DFT results

Ti–N bond cleavage in Ti(OH)3-NH2 (a cluster model of an oxidized titanium nitride surface) by HF in aqueous solution, microsolvated by 3 extra waters, 1 mol/L etchant, metal binds the entering ligand first
functional: LC-ωPBE-D3(BJ)/SMD//B3LYP-D4
remark: this method missed its lab check; the change with temperature is unreliable; the metal has fewer neighbors than in many solids, so may react far more easily than its film; the metal may hold too few waters; ωB97M-V's barriers on metals are below measured ones
log10 of the Eyring rate constant per bond (s⁻¹) at 80 °C and 1 M etchant: 7.9

unpassivated germanium (100) in the p(2×2) tilted-dimer structure, N atom (in C4H10N; bonded to 2 C, and to Ge of the surface) of the adsorbed product of the step SiH2(NEt2)2 → SiH2(NEt2)* + NEt2*, surface concentration Γ = 0.78 nm⁻²
functional: r2SCAN ΔSCF on r2SCAN+rVV10 geometries
remark: its lab check passed, but had no case like this; the product may have lower forms
E_B(N 1s) (adsorbate-free surface E_vac = 0, calibrated to one experimental line): 402.45 eV

a-Al2O3 with OH coverage of 7.2 nm⁻², N atom (bonded to C and Mo; accepting an H bond from O; one of 2 alike) of intact adsorbed Mo(NtBu)2(NMe2)2, surface concentration Γ = 0.45 nm⁻²
functional: PBEsol ΔSCF on r2SCAN+rVV10 geometries
remark: its lab check passed, but had no case like this; one small patch, and a learned potential made the glass; the surface is metastable, as it has a lower form; at best metastable, as a reacted form is lower; a bond of the surface opens
E_B(N 1s) (adsorbate-free surface E_vac = 0, calibrated to one experimental line): 403.01 eV

wurtzite Zn0.67Mg0.33O with Sc on 12.5% of the cation sites and compensating vacancies on 6.25% of the cation sites, stress-free, one quasi-random Zn23Mg16Sc6O48 cell, single domain
functional: PBEsol
remark: the same calculation in r2SCAN+rVV10 missed its lab check; uncertain, as one strain is very soft
piezoelectric modulus d31: -23.8 pm/V
piezoelectric modulus d15: -7.4 pm/V

F_O defect in a-In-Ga-Zn-O with a cation ratio of In:Ga:Zn = 1:3:2, E_F = E_CBM, μ referenced to ½F2 and ½O2
functional: HSE06 (relaxed in HSE06)
remark: a learned potential made the glass; not checked against measurements
σ of the defect formation energy E^f over all sampled sites for q = +1: 0.37 eV

an O vacancy holding one H in amorphous In-Ga oxide (In:Ga = 1:5), charge -1, with H bonded to In at 1.68 Å, Ga at 2.17 Å, and 2.46 Å from the nearest O
functional: r2SCAN
remark: a learned potential made the glass; this method's wavenumbers just missed their lab check
highest harmonic vibrational frequency of H: 1933 cm⁻¹
Bader atomic charge of H: -0.34 e

atomic H adsorbed on Al/Co-terminated CoAl(110) precovered with 13.2 Al per nm², 0.91 nm² surface supercell
functional: RPBE//rev-vdW-DF2
remark: the same calculation in rev-vdW-DF2 missed its lab check on clean surfaces; the surface itself rearranges
ΔE_form, H2(g) reference: -0.31 eV
coverage-induced change in adsorption energy from the clean surface (positive if weaker): 0.29 eV

wurtzite ZnO containing 8.33 at.% beryllium relative to total cations, (0001)-oriented film at +3% epitaxial strain, biaxial, one Zn44Be4O48 special quasirandom structure, uniform switching through the hexagonal layered (h-BN-type) phase
functional: r2SCAN
remark: the same calculation in r2SCAN+rVV10 missed its lab check; real films switch at far lower fields
intrinsic switching field from the maximum slope of the energy path, forward: 18.2 MV/cm
ideal coercive field from the steepest point of the switching energy profile, backward: 18.0 MV/cm

an extra B atom in amorphous Ti42Si8N50, in one cell, at the highest saddle of the easiest endless path, with nearby atoms N 1.39, Si 1.90, Si 2.14, Ti 2.15 Å away
functional: r2SCAN
remark: a learned potential made the glass
Bader atomic charge q(B): -0.02 e
approx. partial volume V_B: 3.3 Å3
maximum host-atom displacement (Ti atom): 0.38 Å

hexagonal La2O3 [P-3m1], Si on La's site next to Sr on La's site, charge -2, C1 symmetry, local vibrational mode: the highest of 2, mainly a stretch of O-Si
functional: r2SCAN
remark: its lab check passed, but had no case like this; the structure may be metastable in r2SCAN
isotopic shift Δν in the harmonic approximation (³⁰Si relative to ²⁸Si at the Si atom of the defect): -7.8 cm⁻¹
harmonic wavenumber shift Δν for ¹⁸O-for-¹⁶O substitution at one oxygen atom 1.71 Å from the defect's silicon: -22.8 cm⁻¹

amorphous In-Ga-Zn oxide (In:Ga:Zn = 1:2:1), O atom (bonded to 1 In, 1 Ga and 2 Zn; 3.25 Å from the defect) at interstitial H (charge -1; as H on metal; nearest metals Zn at 1.6 Å, Ga at 1.9 Å, Ga at 3.0 Å, Ga at 3.1 Å and Ga at 3.2 Å)
functional: HSE06 on r2SCAN geometries
remark: such values missed their lab check; a learned potential made the glass; usually not the lowest form at this charge
¹⁷O NMR quadrupolar coupling parameter C_Q: -2.74 MHz

Ga-Zn-O in the amorphous phase (Ga:Zn at. ratio 1:1), O atom (bonded to 1 Ga and 2 Zn; 2.65 Å from the defect) at interstitial H (charge +1; as a hydroxyl; nearest metals Ga at 2.4 Å, Ga at 2.4 Å, Zn at 2.5 Å, Zn at 2.6 Å and Zn at 2.9 Å)
functional: r2SCAN
remark: such values missed their lab check; a learned potential made the glass
¹⁷O NMR quadrupolar coupling parameter C_Q: 6.13 MHz
EFG tensor asymmetry: 0.44

aqueous Si-O scission with F⁻ as the etching species (Si(GeH3)3-OH cluster for SiGe), 3 added explicit waters, c(etchant) = 1 mol/L, along the associative path
functional: r2SCAN-D4/SMD//B3LYP-D4
remark: this method missed its lab check; the change with temperature is unreliable
log10 of the Eyring rate constant per bond (s⁻¹) at 80 °C and 1 M etchant: -0.5

zincite (zinc monoxide), Sn substituting for Zn (SnZn), spin magnetic moments of 0 and 1 μB in charge states +2 and +1, respectively
functional: r2SCAN
remark: one charge would lose its carrier to a band; depends on the cell's size; such energies were too low in their lab check
optical ionization energy (vertical) for electron detrapping from charge +1: 0.32 eV
vertical emission energy for radiative capture of a hole by the defect in charge state +1: 0.93 eV

alpha-quartz silicon(IV) oxide [P3_221, #154], Al–N defect pair (AlSi–NO), most stable geometry for each charge state
functional: DD-r2SCAN
remark: the pair may not be bound; the supercell may bias an open shell's anisotropy; not checked against measurements
dΔE_f/dε for (001) in-plane biaxial strain (positive in tension), q = -1, ε_F = 0 at the VBM: -62 meV/%
minimum ∂E_form/∂ε over orientations, uniaxial tension along [100] with lateral relaxation, charge state -1, Fermi level at E_v: -44 meV/%
strain coefficient of the formation energy (tension positive) for uniaxial loading along [100] with free lateral relaxation, most positive over orientations, charge -1, Fermi level at E_V: -8 meV/%

gas-phase abstraction V(N(CH3)2)4 + CH3 → V(CH3NCH2)(N(CH3)2)3 + CH4
functional: transition-state theory with Eckart tunneling on PBE0-D3(BJ)//ωB97X-D3(BJ)
remark: not checked against measurements
log10 of the high-pressure-limit rate constant (cm³ molecule⁻¹ s⁻¹) at 100 °C: -14.4
log10 of the high-pressure-limit rate constant (cm³ molecule⁻¹ s⁻¹) at 200 °C: -14.1
log10 of the high-pressure-limit rate constant (cm³ molecule⁻¹ s⁻¹) at 300 °C: -13.8
log10 of the high-pressure-limit rate constant (cm³ molecule⁻¹ s⁻¹) at 400 °C: -13.6

aqueous cleavage of the Hf-O bond in Hf(OH)3-OZr(OH)3 (cluster model of doped or mixed HfO2) by H2O2 with its O-O bond intact, microsolvated by 3 extra waters, 1 mol/L etchant, metal binds the entering ligand first
functional: r2SCAN-D4/SMD//B3LYP-D4
remark: this method missed its lab check; the metal has fewer neighbors than in many solids, so may react far more easily than its film; the metal may hold too few waters; ωB97M-V's barriers on metals are below measured ones; forms with a further bridge, which can be much lower, were left out
log10 of the Eyring rate constant per bond (s⁻¹) at 25 °C and 1 M etchant: 4.2

sinoite (disilicon dinitride oxide), N–N defect pair (NO–NO), charge -1, spin 1/2, about Cs symmetry, nucleus: N with 2 Si at 1.62 Å, part of the defect, 4.02 Å from the atom with the most spin
functional: r2SCAN on HSE06 geometries
remark: this charge is never the stable one
C_Q(¹⁴N): 0.64 MHz
atomic spin population (Voronoi partitioning): 0.026 electrons

GaAs [F-43m], B on Ga's site at the Ga core of the 90° Shockley partial, Burgers vector 1/6⟨112⟩, line along ⟨110⟩, glide plane (111), core structure: glide set, with the double-period reconstruction, one defect per 16.0 Å of line
functional: HSE06 on r2SCAN geometries
remark: not checked against measurements
equilibrium charge state q at the dislocation core for E_F = E_VBM + E_g/2: 0.00 e
most stable charge state in the bulk with the Fermi level at mid-gap: 0.00 e

unbroken Si–O bond near the interface of HfO2/SiO2 on (110) silicon, 1.0 Å into the amorphous SiO2 from interface 1, the upper (110) face of Si against SiO2, total charge 0, reaction: among the atoms of Si-O + HF, a step that breaks O-H and F-H and forms O-H, Si-F, O-Hf and Si-F
functional: HISS
remark: one path at one site in one model; a more direct path may be much lower; an end point may not be fully relaxed; not checked against measurements
activation barrier in the forward direction: 0.98 eV
E_a,rev: 0.45 eV

reaction Ti(N(CH3)2)2Cl2* → Ti(CH3NCH2)(N(CH3)2)Cl2* + H* on Al-terminated γ-TiAl(110) precovered with 7.3 Cl per nm², 1.37 nm² surface supercell
functional: harmonic transition-state theory on optB88-vdW//rev-vdW-DF2
remark: the same calculation in rev-vdW-DF2 missed its lab check on clean surfaces' barriers; the surface itself rearranges; the layer rearranges into a lower form than its reference; the layer has a lower arrangement that the search missed; the barrier may be too high, as the path starts above the reactants' lowest state; counts from the reactant's rearranged layer; the top may be too high, as its layer is in a higher form than the reactant's; the search may have missed a lower arrangement of the layer; may include a further rebuilding of the surface; the layer is metastable; the barrier may be too low, as DFT didn't follow the whole path; may be too fast, as any rise to the separated fragments isn't counted
log10(k_f/s⁻¹) at 200 °C: -1.5
log10(k_f/s⁻¹) at 300 °C: 0.3
log10(k_f/s⁻¹) at 400 °C: 1.6

reaction TiF4(g) + 7/2 SiHCl3(g) + 4 H2(g) → TiSi2(s) + SiHF3(g) + 1/2 SiF2(g) + 21/2 HCl(g)
functional: ωB97M(2) with measured sublimation enthalpies and rev-vdW-DF2's formation energy of the solid
remark: the same calculation in ωB97M-V missed its lab check
ΔH_r at 298 K: 6.83 eV

homogeneous gas reaction in which Ta(CH3)3I2 and Al(CH3)3 swap ligands to yield Ta(CH3)4I and Al(CH3)2I
functional: PW6B95-D3(BJ)//ωB97X-D3(BJ)
remark: not checked against measurements
ΔH_rxn at 298 K: 12.6 kJ mol⁻¹

an As vacancy near the interface of pseudomorphic In0.5Al0.5As on In0.5Ga0.5As(001), 5.1 Å into the In0.5Al0.5As from interface 1, at a site bonded to 2 Al + 2 In
functional: HISS
remark: one site in one model; the defect moves or rebonds away from this site; includes a wider rearrangement of the stack; not converged with the cell's size; the same calculation in HSE06 missed its lab check
U_eff (q = -2): -0.19 eV

CdSe [P63mc], wurtzite structure, in tension along [2-1-10], other stresses relaxed
functional: r2SCAN
separation of the cadmium–selenium neighbours most extended by the load at 12.5% applied tensile strain: 2.735 Å
separation of the cadmium–selenium neighbours most extended by the load at 15% applied tensile strain: 2.757 Å
separation of the cadmium–selenium neighbours most extended by the load at 17.5% applied tensile strain: 2.779 Å
separation of the cadmium–selenium neighbours most extended by the load at 20% applied tensile strain: 2.801 Å
separation of the cadmium–selenium neighbours most extended by the load at 21.4% applied tensile strain: 2.812 Å
separation of the cadmium–selenium neighbours most extended by the load at 22% applied tensile strain: 2.818 Å

the aqueous cleavage of the Ge-Si bond of Ge(OH)-Si at a corner of a ten-atom cage cut from silicon and capped with H, as on a (111) face, with Si elsewhere (a cluster model of SiGe) by HF2⁻, 3 further explicit waters, etchant at 1 mol/L, direct path with no adduct
functional: ωB97M-V/SMD//B3LYP-D4
remark: this method missed its lab check
reactant complex (RC) electronic energy relative to infinitely separated reactants: -43.8 kJ mol⁻¹
E_rel(TS) vs. separated reactants, Ge-F forming, Ge-Si breaking, 2 H transferred: 104.1 kJ mol⁻¹
electronic energy of the exit-channel complex relative to the separated-reactant asymptote: -33.8 kJ mol⁻¹

rhombohedral dibismuth tritelluride, Sn substituting for Te (SnTe), at the 6c lattice site, which has 3 bismuth and 2 tellurium atoms as neighbours (mean distance 3.36 Å)
functional: DD-RSH-CAM
remark: a lower state may be missing; a further charge may be stable; this method missed its lab check
minimum stable charge state: -2 e

In-Ga-O in the amorphous phase (In:Ga at. ratio 1:1), In atom (neighbours O at 2.15, 2.15, 2.16, 2.26, 2.30 and 2.37 Å; nearest metal Ga at 3.04 Å; 3.56 Å from the defect) at interstitial H (charge +1; as a hydroxyl; nearest metals Ga at 2.4 Å, Ga at 2.4 Å, In at 2.8 Å, In at 2.9 Å and Ga at 3.0 Å)
functional: HSE06 ΔSCF on r2SCAN geometries
remark: not checked against measurements; a learned potential made the glass; includes a lasting rearrangement of the glass; without the cell's charged background, about 0.2 eV higher per unit of positive charge
In 3d core-level binding energy shift relative to the In average in the defect-free film: 0.47 eV

pristine TiN(100), O atom (in CH3O; bonded to C, and to Ti of the surface) of the adsorbed product of the step MeOH → OMe* + H* (MeOH dissociates at a bond to H), surface concentration Γ = 0.86 nm⁻²
functional: RPBE ΔSCF on r2SCAN+rVV10 geometries
remark: not checked against measurements; the program warned about the relaxation's electronic state; the product may have lower forms
core-level O 1s binding-energy shift (relative to O bonded to H and C in gaseous MeOH, after adding the adsorbate-free surface's work function): -5.32 eV

amorphous In-Ga-Zn oxide (In:Ga:Zn = 3:2:1), O atom (bonded to 4 In; 3.88 Å from the defect) at an O vacancy with one H 2.8 Å away (charge -1; as H on metal; the missing O was bonded to 4 In; the metals nearest to the vacant site are In at 1.7 Å, In at 2.0 Å, In at 2.2 Å, In at 2.4 Å and Ga at 3.4 Å)
functional: r2SCAN
remark: not checked against measurements; a learned potential made the glass; it may ionize in a larger cell; metals trap two of the electrons, and in HSE06 such forms are almost never as stable as charge +1; without the cell's charged background, about 0.2 eV higher per unit of positive charge; with the core hole its sign may differ
O 1s binding energy shift without final-state effects, relative to the O average in the defect-free film: -0.12 eV
O 1s binding energy shift without final-state effects, relative to the same atom in the absence of the defect: -0.12 eV

Ta diffusion along the coincidence interface of Mo(110) with Ti-terminated TiN(111), matched at 14:13 surface cells, rotated by 0.8°, TiN strained by 0.2% and -2.7%
functional: r2SCAN
remark: this method missed its lab check; an idealized interface
migration energy of the Ta–vacancy pair on Mo sites along [-111]: 1.64 eV
migration energy of the Ta–vacancy pair on Mo sites along [1-12]: 1.64 eV

Ga-Zn-O in the amorphous phase (Ga:Zn at. ratio 5:1), Ga atom (bonded to 4 O; to 5 O without the defect; 2.38 Å from the defect) at an O vacancy (charge +2; the missing O was bonded to 4 Ga; nearest metals Ga at 2.0 Å, Ga at 2.1 Å, Ga at 2.3 Å, Ga at 2.4 Å and Ga at 3.6 Å)
functional: r2SCAN
remark: such values missed their lab check; a learned potential made the glass
⁷¹Ga C_Q: 25.2 MHz
EFG tensor asymmetry: 0.42